Relaxed structures from a DFT study of SiH2I2 adsorbed on Ni-terminated δ-Ni2Si(100) (axes b < a < c) precovered with 2.9 CH2CHCH2 per nm²

They can include metastable forms and reference structures, such as a clean host or a free molecule. Learned potentials proposed many of the starting structures, and made any amorphous part.

A slab (C9H17I2Ni48Si25), relaxed in rev-vdW-DF2 with the first 32 atoms held:
101
Lattice="10.2355 0 0 -0.551 10.2207 0 0 0 25" pbc="T T F"
Ni 0.311 1.679 6
Ni 7.85 4.234 6
Ni 5.154 6.789 6
Ni 2.457 9.344 6
Ni 4.737 0.949 6.646
Ni 2.041 3.504 6.646
Ni 9.58 6.059 6.646
Ni 6.883 8.614 6.646
Si 9.008 0.055 6.872
Si 6.311 2.61 6.872
Si 3.615 5.165 6.872
Si 0.918 7.72 6.872
Si 2.542 1.332 7.232
Si -0.155 3.887 7.232
Si 7.384 6.443 7.232
Si 4.687 8.998 7.232
Ni 8.507 2.226 7.459
Ni 5.81 4.782 7.459
Ni 3.114 7.337 7.459
Ni 0.417 9.892 7.459
Ni 6.777 0.401 8.104
Ni 4.081 2.956 8.104
Ni 1.384 5.511 8.104
Ni 8.923 8.067 8.104
Ni 0.762 2.154 8.508
Ni 8.3 4.709 8.508
Ni 5.604 7.264 8.508
Ni 2.907 9.819 8.508
Ni 9.268 0.329 9.154
Ni 6.571 2.884 9.154
Ni 3.874 5.439 9.154
Ni 1.178 7.994 9.154
Si 4.983 1.216 9.276
Si 2.29 3.788 9.338
Si 9.849 6.323 9.327
Si 7.144 8.875 9.29
Si 6.056 5.058 9.726
Si 8.753 2.478 9.774
Si 3.354 7.586 9.755
Si 0.664 10.156 9.753
Ni 2.781 1.603 9.907
Ni 7.642 6.703 9.906
Ni 4.918 9.23 9.883
Ni 0.096 4.147 9.973
Ni 7.168 0.786 10.511
Ni 4.49 3.494 10.603
Ni 9.405 8.525 10.605
Ni 1.879 6.009 10.652
Ni 7.842 4.282 11.029
Ni 0.338 1.681 11.082
Ni 5.129 6.734 11.103
Ni 2.414 9.324 11.081
Ni 4.683 0.888 11.489
Ni 6.873 8.564 11.518
Ni 2 3.491 11.58
Ni 9.593 6.03 11.564
Si 6.229 2.557 11.814
Si 8.4 10.2 11.964
Si 0.89 7.659 12.093
Si 2.495 1.3 12.212
Ni 8.404 2.149 12.164
Si 3.582 5.121 12.152
Si 7.393 6.416 12.218
Si 4.705 8.968 12.185
Si 9.977 3.852 12.352
Ni 0.353 9.867 12.541
Ni 5.845 4.74 12.604
Ni 3.124 7.367 12.579
Ni 4.075 2.869 12.949
Ni 6.717 0.353 12.953
Ni 1.425 5.484 13.003
Ni 8.883 8.027 12.992
H 6.53 4.959 13.991
C 9.742 3.971 14.307
C 4.229 7.963 14.309
C 4.912 9.296 14.26
H 4.104 2.469 14.471
Si 5.454 3.608 14.493
H 8.701 4.275 14.481
H 4.875 7.096 14.474
C -0.044 9.968 14.541
C 2.854 7.865 14.559
H 4.258 10.089 14.643
H 9.98 0.521 14.69
H 2.298 8.797 14.653
H 9.924 2.986 14.761
H 2.119 3.611 14.777
C 0.484 4.989 14.773
C -0.459 8.609 14.833
H 5.845 9.232 14.828
C 1.819 4.652 14.908
H 1.476 0.041 14.964
H 0.348 7.906 15.046
C 8.458 8.134 14.973
I 7.237 1.798 15.113
H 2.457 7.018 15.11
H 7.647 8.85 15.113
H 0.1 5.932 15.171
H 8.294 7.148 15.417
H 2.523 5.262 15.47
I 5.121 4.638 16.76

A slab (C9H17I2Ni48Si25), relaxed in rev-vdW-DF2 with the first 32 atoms held:
101
Lattice="10.2355 0 0 -0.551 10.2207 0 0 0 25" pbc="T T F"
Ni 0.311 1.679 6
Ni 7.85 4.234 6
Ni 5.154 6.789 6
Ni 2.457 9.344 6
Ni 4.737 0.949 6.646
Ni 2.041 3.504 6.646
Ni 9.58 6.059 6.646
Ni 6.883 8.614 6.646
Si 9.008 0.055 6.872
Si 6.311 2.61 6.872
Si 3.615 5.165 6.872
Si 0.918 7.72 6.872
Si 2.542 1.332 7.232
Si -0.155 3.887 7.232
Si 7.384 6.443 7.232
Si 4.687 8.998 7.232
Ni 8.507 2.226 7.459
Ni 5.81 4.782 7.459
Ni 3.114 7.337 7.459
Ni 0.417 9.892 7.459
Ni 6.777 0.401 8.104
Ni 4.081 2.956 8.104
Ni 1.384 5.511 8.104
Ni 8.923 8.067 8.104
Ni 0.762 2.154 8.508
Ni 8.3 4.709 8.508
Ni 5.604 7.264 8.508
Ni 2.907 9.819 8.508
Ni 9.268 0.329 9.154
Ni 6.571 2.884 9.154
Ni 3.874 5.439 9.154
Ni 1.178 7.994 9.154
Si 4.994 1.188 9.291
Si 2.289 3.785 9.327
Si 9.839 6.324 9.337
Si 7.117 8.883 9.373
Si 8.759 2.499 9.737
Si 6.073 5.049 9.687
Si 0.655 10.165 9.733
Si 3.361 7.568 9.798
Ni 2.803 1.613 9.891
Ni 7.641 6.721 9.941
Ni 0.087 4.143 9.989
Ni 4.885 9.193 10.062
Ni 7.172 0.799 10.486
Ni 4.522 3.491 10.611
Ni 1.833 5.959 10.583
Ni 9.369 8.552 10.6
Ni 0.42 1.713 11.034
Ni 2.416 9.442 11.016
Ni 7.814 4.359 11.054
Ni 5.28 6.644 11.113
Ni 4.719 0.966 11.524
Ni 2.052 3.545 11.576
Ni 9.593 6.037 11.581
Ni 6.833 8.592 11.649
Si 6.283 2.633 11.889
Si 8.973 0.026 11.987
Ni 8.518 2.25 12.021
Si 0.908 7.716 11.981
Si 2.53 1.351 12.209
Si 3.641 5.14 12.182
Ni 3.184 7.396 12.181
Si 7.41 6.446 12.298
Si -0.137 3.88 12.384
Si 4.729 9.159 12.477
Ni 0.388 9.91 12.513
Ni 5.892 4.756 12.802
Ni 6.863 0.567 12.863
Ni 4.073 2.922 12.98
Ni 1.456 5.642 12.962
Ni 8.945 8.063 12.986
H 3.07 7.758 14.02
C 3.737 8.669 14.119
H 6.576 4.689 14.25
H 3.044 9.517 14.214
C -0.134 3.784 14.346
H 3.913 2.449 14.443
C 0.1 9.979 14.524
H 0.508 2.935 14.63
Si 5.406 3.474 14.627
H 10.144 0.544 14.71
H 9.083 3.635 14.732
C 0.441 5.107 14.721
C -0.33 8.626 14.813
H 1.645 0.017 14.912
H -0.286 5.902 14.895
H 5.478 6.63 14.878
C 1.784 5.338 14.986
H 0.474 7.907 15.004
C 8.578 8.185 14.976
H 2.47 4.496 15.09
H 7.763 8.904 15.086
I 6.969 1.464 15.23
C 4.586 8.498 15.331
H 8.392 7.208 15.427
H 2.109 6.271 15.456
C 5.378 7.455 15.588
H 4.535 9.322 16.051
H 5.958 7.394 16.509
I 4.868 4.181 16.965

A slab (C9H17I2Ni48Si25), relaxed in rev-vdW-DF2 with the first 32 atoms held:
101
Lattice="10.2355 0 0 -0.551 10.2207 0 0 0 25" pbc="T T F"
Ni 0.311 1.679 6
Ni 7.85 4.234 6
Ni 5.154 6.789 6
Ni 2.457 9.344 6
Ni 4.737 0.949 6.646
Ni 2.041 3.504 6.646
Ni 9.58 6.059 6.646
Ni 6.883 8.614 6.646
Si 9.008 0.055 6.872
Si 6.311 2.61 6.872
Si 3.615 5.165 6.872
Si 0.918 7.72 6.872
Si 2.542 1.332 7.232
Si -0.155 3.887 7.232
Si 7.384 6.443 7.232
Si 4.687 8.998 7.232
Ni 8.507 2.226 7.459
Ni 5.81 4.782 7.459
Ni 3.114 7.337 7.459
Ni 0.417 9.892 7.459
Ni 6.777 0.401 8.104
Ni 4.081 2.956 8.104
Ni 1.384 5.511 8.104
Ni 8.923 8.067 8.104
Ni 0.762 2.154 8.508
Ni 8.3 4.709 8.508
Ni 5.604 7.264 8.508
Ni 2.907 9.819 8.508
Ni 9.268 0.329 9.154
Ni 6.571 2.884 9.154
Ni 3.874 5.439 9.154
Ni 1.178 7.994 9.154
Si 4.995 1.184 9.287
Si 2.286 3.784 9.315
Si 9.841 6.329 9.351
Si 7.119 8.883 9.382
Si 8.756 2.499 9.735
Si 6.074 5.052 9.688
Si 0.653 10.163 9.737
Si 3.357 7.566 9.801
Ni 2.801 1.609 9.882
Ni 7.645 6.724 9.947
Ni 0.084 4.147 9.985
Ni 4.885 9.189 10.063
Ni 7.169 0.797 10.489
Ni 4.521 3.482 10.594
Ni 1.827 5.962 10.595
Ni 9.383 8.55 10.607
Ni 0.41 1.721 11.026
Ni 2.411 9.429 11.023
Ni 7.816 4.361 11.051
Ni 5.279 6.654 11.107
Ni 4.716 0.956 11.518
Ni 2.044 3.534 11.555
Ni 9.604 6.038 11.603
Ni 6.827 8.59 11.661
Si 6.279 2.631 11.88
Si 8.962 0.023 11.982
Ni 8.51 2.249 12.019
Si 0.909 7.702 12.032
Si 3.648 5.133 12.144
Si 2.524 1.34 12.189
Ni 3.181 7.387 12.196
Si 7.418 6.446 12.307
Si -0.154 3.888 12.382
Si 4.721 9.156 12.486
Ni 0.38 9.925 12.504
Ni 5.887 4.753 12.783
Ni 6.854 0.574 12.872
Ni 4.062 2.915 12.951
Ni 1.51 5.571 12.99
Ni 8.949 8.068 12.992
H 3.093 7.742 14.047
C 3.754 8.66 14.14
C -0.192 3.783 14.343
H 6.53 4.698 14.254
H 3.052 9.499 14.25
H 3.909 2.397 14.393
C 0.077 10.186 14.492
H 10.053 0.688 14.638
Si 5.357 3.491 14.609
H 9.93 2.747 14.687
C 1.124 4.379 14.705
H 9.186 4.385 14.682
H 1.967 3.689 14.788
H 5.611 6.692 14.823
C -0.243 8.809 14.781
H 1.59 0.315 14.889
H 0.625 8.169 14.956
C 8.712 8.25 14.984
C 1.301 5.71 15.052
H 7.844 8.897 15.134
I 6.924 1.5 15.247
H 0.417 6.314 15.258
C 4.62 8.492 15.343
H 2.245 6.039 15.493
H 8.641 7.264 15.453
C 5.47 7.485 15.561
H 4.528 9.285 16.093
H 6.056 7.422 16.479
I 4.64 4.245 16.875

A slab (C9H17I2Ni48Si25), relaxed in rev-vdW-DF2 with the first 32 atoms held:
101
Lattice="10.2355 0 0 -0.551 10.2207 0 0 0 25" pbc="T T F"
Ni 0.311 1.679 6
Ni 7.85 4.234 6
Ni 5.154 6.789 6
Ni 2.457 9.344 6
Ni 4.737 0.949 6.646
Ni 2.041 3.504 6.646
Ni 9.58 6.059 6.646
Ni 6.883 8.614 6.646
Si 9.008 0.055 6.872
Si 6.311 2.61 6.872
Si 3.615 5.165 6.872
Si 0.918 7.72 6.872
Si 2.542 1.332 7.232
Si -0.155 3.887 7.232
Si 7.384 6.443 7.232
Si 4.687 8.998 7.232
Ni 8.507 2.226 7.459
Ni 5.81 4.782 7.459
Ni 3.114 7.337 7.459
Ni 0.417 9.892 7.459
Ni 6.777 0.401 8.104
Ni 4.081 2.956 8.104
Ni 1.384 5.511 8.104
Ni 8.923 8.067 8.104
Ni 0.762 2.154 8.508
Ni 8.3 4.709 8.508
Ni 5.604 7.264 8.508
Ni 2.907 9.819 8.508
Ni 9.268 0.329 9.154
Ni 6.571 2.884 9.154
Ni 3.874 5.439 9.154
Ni 1.178 7.994 9.154
Si 4.994 1.215 9.233
Si 2.291 3.789 9.318
Si 7.141 8.868 9.324
Si 9.826 6.331 9.356
Si 3.347 7.588 9.747
Si 0.68 10.158 9.735
Si 8.743 2.489 9.754
Si 6.05 5.032 9.791
Ni 2.79 1.602 9.862
Ni 0.084 4.155 9.93
Ni 4.929 9.244 9.877
Ni 7.619 6.69 10
Ni 7.197 0.879 10.594
Ni 4.494 3.404 10.592
Ni 1.826 5.989 10.615
Ni 9.425 8.531 10.573
Ni 0.308 1.683 11.029
Ni 5.142 6.834 11.034
Ni 7.898 4.235 11.063
Ni 2.423 9.303 11.094
Ni 4.72 0.899 11.417
Ni 1.996 3.458 11.546
Ni 9.547 6.055 11.622
Ni 6.834 8.615 11.568
Si 8.987 0.028 11.812
Si 6.26 2.579 12.006
Si 3.544 5.06 12.041
Si 2.533 1.295 12.123
Si 0.872 7.676 12.077
Si 4.639 8.953 12.176
Si -0.191 3.882 12.251
Ni 5.756 4.758 12.27
Ni 8.472 2.175 12.436
Si 7.373 6.465 12.393
Ni 3.087 7.278 12.508
Ni 0.431 9.923 12.542
Ni 8.904 8.153 12.932
Ni 6.492 0.408 13.046
Ni 4.052 2.783 12.976
Ni 1.363 5.463 13.004
H 1.267 0.317 13.958
C 6.588 5.935 14.143
H 5.749 5.18 14.159
H 6.101 6.901 14.372
H 8.42 8.241 14.421
C 2.942 7.242 14.531
Si 9.579 9.551 14.471
H 3.711 10.027 14.474
C 5.166 0.424 14.566
C 4.837 1.84 14.788
C 2.466 5.897 14.787
H 2.263 8.053 14.815
I 8.566 1.399 14.908
C 3.537 2.358 14.9
H 3.251 5.141 14.881
H 3.975 7.423 14.855
H 2.688 1.672 14.981
C 1.139 5.491 15.021
H 5.668 2.486 15.087
C 7.59 5.564 15.177
H 0.377 6.24 15.243
H 8.494 6.182 15.201
H 5.825 0.009 15.347
H 3.399 3.321 15.396
H 0.954 4.488 15.415
H 6.563 3.958 16.122
C 7.46 4.582 16.076
H 8.231 4.391 16.823
I 0.194 9.126 16.785

A slab (C9H17I2Ni48Si25), relaxed in rev-vdW-DF2 with the first 32 atoms held:
101
Lattice="10.2355 0 0 -0.551 10.2207 0 0 0 25" pbc="T T F"
Ni 0.311 1.679 6
Ni 7.85 4.234 6
Ni 5.154 6.789 6
Ni 2.457 9.344 6
Ni 4.737 0.949 6.646
Ni 2.041 3.504 6.646
Ni 9.58 6.059 6.646
Ni 6.883 8.614 6.646
Si 9.008 0.055 6.872
Si 6.311 2.61 6.872
Si 3.615 5.165 6.872
Si 0.918 7.72 6.872
Si 2.542 1.332 7.232
Si -0.155 3.887 7.232
Si 7.384 6.443 7.232
Si 4.687 8.998 7.232
Ni 8.507 2.226 7.459
Ni 5.81 4.782 7.459
Ni 3.114 7.337 7.459
Ni 0.417 9.892 7.459
Ni 6.777 0.401 8.104
Ni 4.081 2.956 8.104
Ni 1.384 5.511 8.104
Ni 8.923 8.067 8.104
Ni 0.762 2.154 8.508
Ni 8.3 4.709 8.508
Ni 5.604 7.264 8.508
Ni 2.907 9.819 8.508
Ni 9.268 0.329 9.154
Ni 6.571 2.884 9.154
Ni 3.874 5.439 9.154
Ni 1.178 7.994 9.154
Si 4.988 1.21 9.236
Si 2.298 3.777 9.317
Si 9.836 6.332 9.326
Si 7.137 8.884 9.316
Si 8.749 2.484 9.776
Si 6.043 5.039 9.785
Si 3.348 7.588 9.752
Si 0.657 10.141 9.754
Ni 2.77 1.58 9.885
Ni 0.097 4.15 9.921
Ni 7.628 6.707 9.928
Ni 4.92 9.235 9.904
Ni 7.185 0.838 10.519
Ni 4.494 3.382 10.558
Ni 1.86 5.966 10.618
Ni 9.359 8.563 10.608
Ni 7.911 4.311 11.045
Ni 0.347 1.667 11.055
Ni 5.112 6.823 11.088
Ni 2.41 9.297 11.111
Ni 4.69 0.897 11.42
Ni 2.036 3.455 11.546
Ni 6.84 8.606 11.547
Ni 9.59 6.066 11.56
Si 6.27 2.572 11.984
Si 0.877 7.687 12.028
Si 8.903 0.027 12.061
Si 3.586 5.052 12.095
Si 2.517 1.28 12.184
Ni 8.486 2.231 12.212
Si -0.149 3.882 12.245
Ni 5.811 4.768 12.249
Si 4.63 8.969 12.21
Si 7.383 6.454 12.255
Ni 0.349 9.881 12.532
Ni 3.066 7.273 12.559
Ni 6.642 0.449 12.898
Ni 4.132 2.803 12.954
Ni 1.368 5.447 12.999
Ni 8.87 8.074 12.993
C 0.065 9.959 14.547
C 2.801 7.16 14.581
H -0.022 0.616 14.714
H 3.962 0.662 14.736
C 6.107 0.949 14.765
C 4.741 1.433 14.778
C 2.366 5.799 14.819
C 9.711 8.67 14.85
H 3.176 5.068 14.904
H 3.839 7.365 14.872
H 2.123 7.968 14.872
C 8.344 8.356 14.943
H 1.083 10.093 14.935
C 4.328 2.759 14.976
C 1.057 5.306 14.999
H 7.593 9.147 14.99
H 6.847 1.677 15.129
H 5.663 6.1 15.146
H 0.177 7.88 15.12
H 0.216 5.96 15.236
H 3.302 2.937 15.314
H 5.08 3.486 15.294
H 0.941 4.273 15.337
H 5.655 10.188 15.255
H 8.071 7.406 15.405
Si 5.745 5.872 16.619
I 7.83 4.631 17.011
H 4.616 5.058 17.137
I 5.67 8.033 17.781

A slab (C9H17I2Ni48Si25), relaxed in rev-vdW-DF2 with the first 32 atoms held:
101
Lattice="10.2355 0 0 -0.551 10.2207 0 0 0 25" pbc="T T F"
Ni 0.311 1.679 6
Ni 7.85 4.234 6
Ni 5.154 6.789 6
Ni 2.457 9.344 6
Ni 4.737 0.949 6.646
Ni 2.041 3.504 6.646
Ni 9.58 6.059 6.646
Ni 6.883 8.614 6.646
Si 9.008 0.055 6.872
Si 6.311 2.61 6.872
Si 3.615 5.165 6.872
Si 0.918 7.72 6.872
Si 2.542 1.332 7.232
Si -0.155 3.887 7.232
Si 7.384 6.443 7.232
Si 4.687 8.998 7.232
Ni 8.507 2.226 7.459
Ni 5.81 4.782 7.459
Ni 3.114 7.337 7.459
Ni 0.417 9.892 7.459
Ni 6.777 0.401 8.104
Ni 4.081 2.956 8.104
Ni 1.384 5.511 8.104
Ni 8.923 8.067 8.104
Ni 0.762 2.154 8.508
Ni 8.3 4.709 8.508
Ni 5.604 7.264 8.508
Ni 2.907 9.819 8.508
Ni 9.268 0.329 9.154
Ni 6.571 2.884 9.154
Ni 3.874 5.439 9.154
Ni 1.178 7.994 9.154
Si 5.002 1.212 9.325
Si 2.27 3.771 9.325
Si 9.838 6.306 9.337
Si 7.134 8.892 9.336
Si 6.059 5.058 9.699
Si 3.37 7.607 9.735
Si 0.676 10.147 9.728
Si 8.736 2.477 9.792
Ni 2.804 1.603 9.909
Ni 7.653 6.72 9.915
Ni 4.93 9.258 9.986
Ni 0.033 4.095 10.054
Ni 1.765 5.922 10.492
Ni 7.212 0.869 10.588
Ni 4.571 3.424 10.598
Ni 9.378 8.555 10.611
Ni 5.282 6.791 11.026
Ni 2.47 9.449 11.047
Ni 0.414 1.61 11.054
Ni 7.749 4.352 11.067
Ni 4.773 0.949 11.573
Ni 2.024 3.468 11.575
Ni 9.583 6.056 11.6
Ni 6.875 8.632 11.579
Si 3.62 5.126 11.871
Ni 3.149 7.339 12.022
Si 0.916 7.701 11.973
Si 9.011 0.041 12.051
Si 6.287 2.626 12.117
Si 2.563 1.313 12.239
Ni 8.56 2.294 12.18
Si 7.401 6.467 12.255
Si -0.054 3.997 12.45
Si 4.686 9.011 12.381
Ni 0.439 9.843 12.57
Ni 5.796 4.859 12.683
Ni 1.546 5.613 12.886
Ni 6.897 0.479 12.969
Ni 4.081 2.936 12.975
Ni 8.922 8.058 13.004
H 8.474 2.591 13.949
C 9.344 3.325 14.098
H 5.783 5.602 14.072
C 4.589 9.001 14.344
H 3.753 2.813 14.501
H 8.834 4.204 14.531
H 0.655 1.862 14.588
Si 4.659 4.34 14.562
C 0.547 9.325 14.552
H 3.716 9.607 14.629
H 4.482 7.977 14.728
H 1.34 8.576 14.666
C 5.889 9.625 14.716
H 6.718 8.93 14.862
C 9.444 8.872 14.872
H 1.375 0.072 14.988
C 6.622 0.75 15.006
C 0.071 2.679 15.023
H 9.762 6.726 15.028
C 9.023 7.529 14.967
H 5.757 1.402 15.136
H 8.726 9.658 15.131
I 2.542 5.741 15.235
H 8.051 7.304 15.415
H 7.555 1.095 15.461
C 0.269 3.032 16.298
H 9.943 3.849 16.76
I 5.787 4.034 16.771
H 1.004 2.521 16.921

A slab (C9H17I2Ni48Si25), relaxed in rev-vdW-DF2 with the first 32 atoms held:
101
Lattice="10.2355 0 0 -0.551 10.2207 0 0 0 27.5" pbc="T T F"
Ni 0.311 1.679 6
Ni 7.85 4.234 6
Ni 5.154 6.789 6
Ni 2.457 9.344 6
Ni 4.737 0.949 6.646
Ni 2.041 3.504 6.646
Ni 9.58 6.059 6.646
Ni 6.883 8.614 6.646
Si 9.008 0.055 6.872
Si 6.311 2.61 6.872
Si 3.615 5.165 6.872
Si 0.918 7.72 6.872
Si 2.542 1.332 7.232
Si -0.155 3.887 7.232
Si 7.384 6.443 7.232
Si 4.687 8.998 7.232
Ni 8.507 2.226 7.459
Ni 5.81 4.782 7.459
Ni 3.114 7.337 7.459
Ni 0.417 9.892 7.459
Ni 6.777 0.401 8.104
Ni 4.081 2.956 8.104
Ni 1.384 5.511 8.104
Ni 8.923 8.067 8.104
Ni 0.762 2.154 8.508
Ni 8.3 4.709 8.508
Ni 5.604 7.264 8.508
Ni 2.907 9.819 8.508
Ni 9.268 0.329 9.154
Ni 6.571 2.884 9.154
Ni 3.874 5.439 9.154
Ni 1.178 7.994 9.154
Si 4.987 1.209 9.238
Si 2.298 3.777 9.317
Si 9.835 6.331 9.33
Si 7.137 8.884 9.317
Si 8.751 2.484 9.776
Si 6.044 5.039 9.784
Si 3.348 7.589 9.753
Si 0.656 10.139 9.756
Ni 2.769 1.579 9.886
Ni 0.098 4.151 9.924
Ni 7.628 6.708 9.929
Ni 4.92 9.237 9.906
Ni 7.187 0.84 10.519
Ni 4.494 3.379 10.56
Ni 1.861 5.969 10.621
Ni 9.358 8.562 10.617
Ni 7.919 4.315 11.042
Ni 0.349 1.664 11.06
Ni 5.116 6.827 11.087
Ni 2.41 9.298 11.112
Ni 4.69 0.9 11.424
Ni 2.04 3.456 11.547
Ni 6.843 8.612 11.549
Ni 9.593 6.069 11.567
Si 6.271 2.571 11.98
Si 0.881 7.687 12.037
Si 8.905 0.031 12.07
Si 3.59 5.056 12.091
Si 2.518 1.282 12.186
Ni 8.488 2.236 12.212
Si -0.142 3.884 12.25
Ni 5.816 4.769 12.235
Si 4.631 8.972 12.212
Si 7.383 6.459 12.254
Ni 0.351 9.877 12.539
Ni 3.071 7.276 12.564
Ni 6.64 0.454 12.9
Ni 4.137 2.806 12.963
Ni 1.378 5.448 13.002
Ni 8.866 8.078 13.012
C 2.846 7.159 14.59
C 0.06 9.914 14.554
H -0.01 0.581 14.727
H 3.923 0.721 14.733
C 6.075 0.975 14.75
C 4.711 1.482 14.773
C 2.398 5.799 14.82
H 3.207 5.068 14.901
H 3.887 7.34 14.888
H 2.173 7.97 14.885
C 9.688 8.635 14.873
H 1.086 10.033 14.931
C 4.316 2.808 14.997
C 1.089 5.306 15.003
C 8.315 8.346 14.97
H 7.583 9.155 15.003
H 6.822 1.692 15.116
H 0.147 7.838 15.145
H 0.251 5.96 15.248
H 6.161 -0.001 15.256
H 3.285 2.987 15.318
H 5.062 3.538 15.324
H 0.977 4.274 15.343
H 8.008 7.402 15.426
I 9.203 2.426 17.236
H -0.509 9.687 18
Si 0.245 0.815 18.588
H 1.672 1.225 18.554
I 9.727 0.78 20.917

A slab (C9H17I2Ni48Si25), relaxed in rev-vdW-DF2 with the first 32 atoms held:
101
Lattice="10.2355 0 0 -0.551 10.2207 0 0 0 27.5" pbc="T T F"
Ni 0.311 1.679 6
Ni 7.85 4.234 6
Ni 5.154 6.789 6
Ni 2.457 9.344 6
Ni 4.737 0.949 6.646
Ni 2.041 3.504 6.646
Ni 9.58 6.059 6.646
Ni 6.883 8.614 6.646
Si 9.008 0.055 6.872
Si 6.311 2.61 6.872
Si 3.615 5.165 6.872
Si 0.918 7.72 6.872
Si 2.542 1.332 7.232
Si -0.155 3.887 7.232
Si 7.384 6.443 7.232
Si 4.687 8.998 7.232
Ni 8.507 2.226 7.459
Ni 5.81 4.782 7.459
Ni 3.114 7.337 7.459
Ni 0.417 9.892 7.459
Ni 6.777 0.401 8.104
Ni 4.081 2.956 8.104
Ni 1.384 5.511 8.104
Ni 8.923 8.067 8.104
Ni 0.762 2.154 8.508
Ni 8.3 4.709 8.508
Ni 5.604 7.264 8.508
Ni 2.907 9.819 8.508
Ni 9.268 0.329 9.154
Ni 6.571 2.884 9.154
Ni 3.874 5.439 9.154
Ni 1.178 7.994 9.154
Si 4.987 1.21 9.238
Si 2.299 3.777 9.318
Si 9.836 6.331 9.327
Si 7.137 8.884 9.316
Si 8.751 2.484 9.775
Si 6.044 5.039 9.784
Si 3.348 7.589 9.753
Si 0.656 10.141 9.754
Ni 2.77 1.579 9.887
Ni 0.099 4.15 9.921
Ni 7.628 6.708 9.927
Ni 4.92 9.236 9.906
Ni 7.185 0.839 10.519
Ni 4.493 3.381 10.558
Ni 1.861 5.967 10.622
Ni 9.358 8.563 10.614
Ni 7.918 4.315 11.041
Ni 0.35 1.665 11.06
Ni 5.113 6.827 11.088
Ni 2.406 9.298 11.115
Ni 4.689 0.898 11.424
Ni 2.04 3.456 11.548
Ni 6.841 8.61 11.548
Ni 9.594 6.067 11.563
Si 6.271 2.571 11.978
Si 0.879 7.688 12.035
Si 8.904 0.03 12.066
Si 3.59 5.055 12.099
Si 2.518 1.282 12.189
Ni 8.487 2.235 12.208
Si -0.142 3.883 12.245
Ni 5.816 4.768 12.233
Si 4.631 8.973 12.212
Si 7.381 6.456 12.252
Ni 0.346 9.88 12.544
Ni 3.068 7.274 12.563
Ni 6.645 0.456 12.902
Ni 4.139 2.809 12.958
Ni 1.376 5.447 13.008
Ni 8.867 8.073 13.002
C 2.818 7.145 14.588
C 0.03 9.938 14.558
H 10.168 0.587 14.726
H 3.971 0.704 14.74
C 6.118 0.975 14.767
C 4.753 1.473 14.783
C 2.362 5.791 14.835
H 3.167 5.058 14.94
H 3.86 7.321 14.884
H 2.152 7.965 14.873
C 9.692 8.642 14.864
H 1.047 10.085 14.946
C 4.343 2.798 14.986
C 1.048 5.308 15.007
C 8.33 8.305 14.958
H 7.566 9.083 15.011
H 6.863 1.698 15.13
H 0.174 7.863 15.126
H 0.209 5.97 15.229
H 3.311 2.966 15.309
H 5.078 3.539 15.315
H 5.659 10.218 15.266
H 0.925 4.279 15.356
H 8.064 7.343 15.403
I 5.799 6.208 17.312
I 3.018 3.625 18.762
H 3.085 6.859 18.963
Si 4.116 5.794 19.056
H 4.803 5.802 20.372

A slab (C9H15Ni48Si24), relaxed in rev-vdW-DF2 with the first 32 atoms held:
96
Lattice="10.2355 0 0 -0.551 10.2207 0 0 0 25" pbc="T T F"
Ni 0.311 1.679 6
Ni 7.85 4.234 6
Ni 5.154 6.789 6
Ni 2.457 9.344 6
Ni 4.737 0.949 6.646
Ni 2.041 3.504 6.646
Ni 9.58 6.059 6.646
Ni 6.883 8.614 6.646
Si 9.008 0.055 6.872
Si 6.311 2.61 6.872
Si 3.615 5.165 6.872
Si 0.918 7.72 6.872
Si 2.542 1.332 7.232
Si -0.155 3.887 7.232
Si 7.384 6.443 7.232
Si 4.687 8.998 7.232
Ni 8.507 2.226 7.459
Ni 5.81 4.782 7.459
Ni 3.114 7.337 7.459
Ni 0.417 9.892 7.459
Ni 6.777 0.401 8.104
Ni 4.081 2.956 8.104
Ni 1.384 5.511 8.104
Ni 8.923 8.067 8.104
Ni 0.762 2.154 8.508
Ni 8.3 4.709 8.508
Ni 5.604 7.264 8.508
Ni 2.907 9.819 8.508
Ni 9.268 0.329 9.154
Ni 6.571 2.884 9.154
Ni 3.874 5.439 9.154
Ni 1.178 7.994 9.154
Si 4.99 1.213 9.319
Si 2.289 3.77 9.322
Si 9.843 6.316 9.342
Si 7.125 8.892 9.335
Si 0.655 10.145 9.739
Si 8.742 2.474 9.764
Si 6.061 5.038 9.776
Si 3.349 7.587 9.755
Ni 2.782 1.588 9.911
Ni 7.646 6.72 9.902
Ni 0.071 4.12 9.978
Ni 4.903 9.242 9.969
Ni 7.149 0.844 10.549
Ni 4.515 3.402 10.516
Ni 1.793 5.906 10.543
Ni 9.373 8.537 10.618
Ni 7.932 4.351 11.045
Ni 5.263 6.853 11.038
Ni 0.4 1.647 11.074
Ni 2.431 9.43 11.054
Ni 4.737 0.927 11.56
Ni 1.996 3.497 11.558
Ni 9.619 6.067 11.602
Ni 6.85 8.642 11.579
Si 8.985 0.039 12.018
Ni 8.5 2.247 12.086
Si 3.621 5.104 12.093
Ni 3.136 7.323 12.059
Si 0.913 7.699 12.055
Si 2.546 1.326 12.24
Si 6.258 2.577 12.187
Ni 5.838 4.783 12.236
Si 7.414 6.477 12.23
Si -0.171 3.899 12.398
Si 4.651 9.017 12.376
Ni 0.403 9.856 12.568
Ni 4.062 2.948 12.84
Ni 6.864 0.477 12.957
Ni 1.549 5.574 12.963
Ni 8.891 8.076 13.01
C 4.478 9.042 14.339
C -0.128 3.902 14.383
C 0.345 9.488 14.584
H 3.566 9.613 14.57
H 2.024 3.6 14.663
C 1.256 4.381 14.667
H 9.316 4.589 14.715
H 4.409 8.024 14.75
C 5.735 9.744 14.727
H 9.917 2.887 14.767
H 1.151 8.783 14.82
C 9.228 9.039 14.845
H 1.108 0.291 14.921
C 6.416 0.893 14.94
H 5.531 1.533 14.992
C 1.652 5.672 15.011
C 8.775 7.711 14.996
H 6.576 9.094 14.971
H 8.495 9.842 14.974
H 9.47 6.9 15.203
H 2.686 5.84 15.323
H 0.937 6.425 15.338
H 7.319 1.294 15.407
H 7.761 7.538 15.365
